First-principles data

| compound | space group | case | functional | remark | mean electron effective mass [electron masses] | observed |
|---|---|---|---|---|---|---|
| BaAgPSe<sub>4</sub> | I-4 | in the BaAgPS<sub>4</sub> lattice | mBJ | - | 4.43 | - |
| Ta<sub>2</sub>SnO<sub>6</sub> | C2/c | at p = 20 GPa | HSE06 hybrid DFT | - | 3.09 | - |
| C<sub>31</sub>H<sub>19</sub>N<sub>3</sub> | Cc | at p = 3 GPa | rVV10 | - | 4.15 | - |
| SiGe | I-4 | - | LMBJ | doubtful | 0.28 | - |
| LiSr2AgP2 | P-6m2 | - | DFT (PBEsol) | - | 0.40 | - |
| SbAs<sub>3</sub>Te<sub>6</sub> | P2<sub>1</sub>/m | - | r2SCAN meta-GGA | - | 0.22 | - |
| BaAs<sub>2</sub>O<sub>6</sub> | C2/c | -1.5% axial strain in the [001] direction | r2SCAN meta-GGA | - | 0.49 | - |
| YAlN<sub>2</sub> | C2/m | - | DFT (PBEsol) | doubtful | 0.35 | - |
| CdGeIn2O5 | P3m1, no. 156 | on the lattice of CdGeGa2O5 | TASK | - | 0.27 | - |
| Al<sub>4</sub>GaNP<sub>4</sub> | Imm2 | +2% axial strain in the [001] direction | DFT-LDA | - | 0.19 | - |
| C<sub>6</sub>H<sub>4</sub>BrNO | P2<sub>1</sub>/c | at p = 4 GPa | r2SCAN+D3(BJ) | - | 2.78 | - |
| Na<sub>3</sub>NO<sub>3</sub>Se | R3c | in the Ag<sub>3</sub>NO<sub>3</sub>Se lattice | HLE17 | - | 0.67 | - |
| ordered MgSe<sub>0.125</sub>Te<sub>0.875</sub> | Pmm2 | - | LAK | - | 0.25 | - |
| ordered K<sub>0.25</sub>Rb<sub>0.75</sub>LiTe | I4mm | (001) plane strained biaxially by -1.5%, remaining dimensions unchanged | HISS | - | 0.26 | - |
| TiZnCu$_{2}$S$_{2}$Se$_{2}$ | Fmm2 | - | DFT-LDA | - | 1.07 | - |
| CSe2 | P42/mnm | at 1.5 GPa | rev-vdW-DF2 | - | 0.68 | - |
| hexagonal GaP | - | - | r2SCAN meta-GGA | doubtful | 0.19 | GaP (F-43m): electron mass = 0.25 m_e (n-type, cyclotron mass, B along [100], pulsed-field cyclotron resonance) |
| Pb2Mg2SSe3 | P4mm | +3% biaxial strain in the (110) plane, other dimensions held | DFT (PBEsol) | - | 0.52 | - |
| ordered Ba<sub>0.5</sub>Sr<sub>1.5</sub>Pb<sub>2</sub>Bi<sub>2</sub>S | Amm2 | - | HLE16 | - | 0.19 | - |
| BaTiO<sub>3</sub> | Amm2 | - | DFT-LDA | - | 0.67 | BaTiO3 (phase not stated): electron mass = 10 m_e (smallest effective mass, slightly oxygen-deficient) |
| GeC | P3m1 | - | r2SCAN+D3(BJ) | - | 0.45 | - |
| C<sub>10</sub>O<sub>10</sub>Re<sub>2</sub> | C2/c | - | r2SCAN+rVV10 | doubtful | 2.16 | - |
| SrPb<sub>2</sub>SnTe<sub>3</sub>S | Pm | - | HSE06 hybrid DFT | - | 0.31 | - |
| C<sub>2</sub>F<sub>6</sub>Hg<sub>2</sub>O<sub>6</sub>S<sub>2</sub> | P-1 | at p = 1.5 GPa | rVV10 | doubtful | 6.00 | - |
| ordered AlAs<sub>0.75</sub>Sb<sub>0.25</sub> | R3m | -1% axial strain in the [0001] direction | LAK | - | 0.35 | - |
| SrGeTe<sub>2</sub> | P4/mmm | - | TASK | - | 0.10 | - |
| AuCd2GaS4 | I-42m | on the lattice of AgCd2GaS4 | r2SCAN meta-GGA | - | 0.12 | - |
| C | C2/m | +1% axial strain in the [100] direction | HSE06 hybrid DFT | - | 0.43 | unstrained C (diamond, Fd-3m): electron mass = 0.386 m_e (single crystal, conductivity, time-resolved cyclotron resonance) |
| CH4N2Te | Pnma | - | OFR2 | - | 1.23 | - |
| C<sub>4</sub>H<sub>8</sub>N<sub>2</sub>O<sub>3</sub> | P2<sub>1</sub> | at p = 3 GPa | rVV10 | - | 3.26 | - |
| ordered Sn<sub>0.5</sub>Ge<sub>0.25</sub>Si<sub>0.25</sub>O<sub>2</sub> | I-4 | - | r2SCAN meta-GGA | - | 0.24 | - |
| Pb<sub>2</sub>BiNbO<sub>6</sub> | C2/m | - | WC | - | 0.44 | - |